Si: the Si(001) surface with 1 B, 4 P and 1 H added, structure 9caa70; PBEsol; energy from the start: 0.62 eV